Simulation summary

| formula | case | method | remark | result |
|---|---|---|---|---|
| OH-terminated m-HfO$_2$(-111) (terminal OH: 2.3 nm⁻², bridging OH: 2.3 nm⁻²) | Hf atom (in C9H17HfN2O3; bonded to 2 N and 5 C, and to 2 O of the surface) of the adsorbed product of the step O-Hf(C5H5)(NMe2)2* + O3 → O-Hf(C5H5)(NMe2)(NMeCH2-OOOH)* (earlier: HfCp(NMe2)3 binds at O-H and loses NMe2 as HNMe2), at a coverage of 0.76/nm² | r2SCAN ΔSCF on r2SCAN+rVV10 geometries | its lab check passed, but had no case like this; the product may have lower forms; less sure for a transition metal in a compound | Hf 4f7/2 core-level shift with respect to the substrate line -0.12 eV; initial-state contribution to the substrate-referenced hafnium 4f7/2 binding-energy shift 0.07 eV; final-state component of the Hf 4f7/2 CLS (referenced to the substrate line) -0.19 eV |
| α-cristobalite SiO2(101) with 4.9 single silanols per nm² | Hf atom (in C8H19HfN2; bonded to 2 N and C, and to 2 O of the surface) of the adsorbed product of the step O-Hf(NEt2)3* → O-Hf(NEt2)(NEtCHMe)* + HNEt2 (earlier: Hf(NEt2)4 binds at O-H and loses NEt2 as HNEt2), coverage 0.61 per nm² | r2SCAN ΔSCF on r2SCAN+rVV10 geometries | not checked against measurements; the product may have lower forms; less sure for a transition metal in a compound | core-level Hf 4f7/2 binding-energy shift (relative to Hf bonded to 4 N in gaseous Hf(NEt2)4) 0.68 eV; initial-state part of the Hf 4f7/2 shift (relative to Hf bonded to 4 N in gaseous Hf(NEt2)4) 0.93 eV; final-state (screening) part of the Hf 4f7/2 shift (relative to Hf bonded to 4 N in gaseous Hf(NEt2)4) -0.25 eV |